Computed values

substrate-free HfO$_{2}$ film with a thickness of 8 cation layers, cut parallel to the (101) plane of the polar Pca21 crystal, polar axis ∥ c, double-sided H$_{2}$O adsorption at 3 per 36 Å² per face / r2SCAN+rVV10 (remark: not checked against measurements; it may have no barrier to the lower form; sensitive to the arrangement of H; only metastable; the k-mesh can miss a band edge) / electron affinity from the bulk CBM at the positive polar surface -0.04 eV
free-standing rutile (P42/mnm) SnO$_{2}$(110) slab with 4 cation layers, 2×1 supercell (43 Å²), on top and bottom faces alike 1 sets each of 3 O replaced by 2 N / one-shot HSE06 on r2SCAN+rVV10 orbitals and geometries (remark: not checked against measurements; the k-mesh can miss a band edge) / electron affinity from the bulk CBM, averaged over both surfaces 5.79 eV
a free-standing (111) film of 5 cation layers cut from polar orthorhombic (Pca21) ZrO2, polar axis c, with 1 × (3 O replaced by 2 N) on each face per 46 Å² cell / r2SCAN+rVV10 (remark: not checked against measurements; the k-mesh can miss a band edge) / electron affinity from the bulk CBM at the positive polar surface 1.60 eV
free-standing (001) slab of tetragonal (P42/nmc) Hf$_{0.5}$Zr$_{0.5}$O$_{2}$ with 8 cation layers, 2 O replaced (2 F for each) per 26 Å² surface cell per side, layer-by-layer Hf/Zr ordering, indices of the 3.6 × 3.6 × 5.2 Å bulk cell / r2SCAN+rVV10 (remark: not checked against measurements; it may have no barrier to the lower form; only metastable; the k-mesh can miss a band edge) / electron affinity from the bulk band edge for the surface with the higher vacuum level 3.99 eV / E$_{vac}$ − E$_{CBM}$(bulk) at the face with the lower vacuum level 3.95 eV